DFT results

r2SCAN+D3(BJ) predicts that a Nb substitutional on Ti in orthorhombic Zr₂TiGeO₈ (C222) (1 in 4) (remark: doubtful: it includes the strain energy of another functional's geometry) has a substitution energy of 2.11 eV.
MACE-MPA-0 (machine-learned potential) gives Al substituting for Si (4-fold site) in La2Pd4AgSi3 (P-4m2) (1 in 12) a substitution energy of -0.29 eV.
hybrid DFT (HSE06) gives a Zn substitutional on In in rhombohedral Ag₅In (R3m) (1 in 4) (remark: doubtful: it includes the strain energy of another functional's geometry) a substitution energy of -0.19 eV.
DFT (r2SCAN) gives Al substituting for B in TiB (Pnma) (1 in 16) a substitution energy of 2.98 eV.
PET-OMat-S (machine-learned potential) predicts that a Co substitutional on Ru in tetragonal MgRuAs (P4/nmm) (1 in 8) has a substitution energy of 0.20 eV.
DFT (r2SCAN) predicts that a Ba substitutional on K in orthorhombic dipotassium tritelluride (K₂Te₃) (Pnma) (1 in 16) has a substitution energy of -1.46 eV.
rVV10 predicts that an As substitutional on Se in cubic Zn₄SeTe₃ (P4̄3m) (1 in 4) (remark: doubtful: it includes the strain energy of another functional's geometry) has a substitution energy of 1.41 eV.
hybrid DFT (HSE06) predicts that a Sr substitutional on Ca (3-fold site) in triclinic Ca₅Au₂ (P1̄) (1 in 20) has a substitution energy of 0.13 eV.
DFT-PBEsol predicts that a Pd substitutional on Pt in A15 Ti₃Pt (1 in 8) has a substitution energy of 1.23 eV.
DFT (r2SCAN) predicts that a P substitutional on O in eta-carbide-type Ti₄Cu₂O (1 in 4) has a substitution energy of 4.51 eV.
DFT (r2SCAN) gives a Lu substitutional on Bi (3-fold site) in pilsenite (Bi₄Te₃) (1 in 16) a substitution energy of -0.58 eV.
r2SCAN+rVV10 predicts that Fe substituting for In (site 4 of 4) in In2BAs3 (P3m1) (1 in 16) has a substitution energy of 0.96 eV.
PET-OMAD-S (machine-learned potential) predicts that a Zn substitutional on Ag in tetragonal Mg₂La₃Ag (P4/mmm) (1 in 4) (remark: doubtful: it relaxed to a cell whose proportions differ from the given one's by over 8%) has a substitution energy of -0.05 eV.
DFT-PBEsol predicts that an Y substitutional on La in tetragonal La₂PdCu₃As₄ (P4̄m2) (1 in 8) has a substitution energy of 0.63 eV.
DFT (LDA) predicts that an As substitutional on S (site 3 of 4) in monoclinic Ti₂Sn₂S₅Se₃ (Cm) (1 in 10) (remark: doubtful: it includes the strain energy of another functional's geometry) has a substitution energy of 1.69 eV.
r2SCAN+D3(BJ) gives a S substitutional on N (next to 1 Ta and 5 Zr) in monoclinic Zr₅TaN₆ (Pm) (1 in 12) a substitution energy of 2.44 eV.
AM05 predicts that S substituting for Te (next to 1 Cd, 2 Hg and 1 Mg) in MgCd2HgTe4 (Pm) (1 in 16) (remark: doubtful: it includes the strain energy of another functional's geometry) has a substitution energy of -0.34 eV.
hybrid DFT (HSE06) predicts that a S substitutional on Te in NaCl-type gallium monotelluride (1 in 27) (remark: doubtful) has a substitution energy of -0.18 eV.
r2SCAN+D3(BJ) predicts that Ag substituting for Au (next to 2 Au, 2 In and 3 Sn) in Au4InSn2 (Pbam) (1 in 16) has a substitution energy of 0.47 eV.
PET-OMat-S (machine-learned potential) predicts that a Ta substitutional on vanadium (site 1 of 3) in tetragonal V₆MoRu (P4/mmm) (1 in 24) has a substitution energy of 0.36 eV.
DFT (r2SCAN) gives a Lu substitutional on Rh in tetragonal Ti₂Rh (I4/mmm) (1 in 9) a substitution energy of 3.92 eV.
hybrid DFT (HSE06) gives a Ga substitutional on Ta in monoclinic tantalum tetratelluride (TaTe₄) (C2/c) (1 in 6) (remark: doubtful: it includes the strain energy of another functional's geometry) a substitution energy of 2.07 eV.
r2SCAN+SOC gives Sn substituting for Al in Sr3Al2Si2 (C2/m) (1 in 10) (remark: doubtful: it includes the strain energy of another functional's geometry) a substitution energy of -0.20 eV.
DFT (r2SCAN) predicts that Li substituting for Ag (13-fold site) in Pd2Ag7 (P-62m) (1 in 21) has a substitution energy of -0.53 eV.
hybrid DFT (HSE06) gives an Y substitutional on Zr in tetragonal barium zirconium oxide (BaZrO₃) (I4/mcm) (1 in 8) (remark: doubtful: it includes the strain energy of another functional's geometry) a substitution energy of 3.92 eV.
DFT (r2SCAN) gives Si substituting for Al (site 2 of 4) in Mo3Al8 (C2/m) (1 in 24) a substitution energy of 0.46 eV.
DFT (LDA) predicts that a S substitutional on P (site 2 of 4) in rhombohedral Ga₃Al₄P₄As₃ (R3m) (1 in 12) (remark: doubtful: it includes the strain energy of another functional's geometry) has a substitution energy of 0.18 eV.
MS2 predicts that N substituting for C in Mo4InGeC2 (P-6m2) (1 in 8) (remark: doubtful: it includes the strain energy of another functional's geometry) has a substitution energy of -0.02 eV.
PET-OMat-S (machine-learned potential) gives a Zn substitutional on Mn in cubic TiMnRuAl (F4̄3m) (1 in 8) a substitution energy of 0.29 eV.
DFT (r2SCAN) predicts that a Mg substitutional on Mn in rhombohedral MnNiF₆ (R3̄) (1 in 4) has a substitution energy of 1.14 eV.
DFT (r2SCAN) gives a P substitutional on Ge (site 4 of 6) in hexagonal SnGe₃ (P6̄m2) (1 in 36) (remark: doubtful) a substitution energy of 0.11 eV.
DFT (r2SCAN) gives Ga substituting for Sn (site 4 of 6) in Pd6NiAu2Sn6 (P3m1) (1 in 18) (remark: doubtful) a substitution energy of -0.42 eV.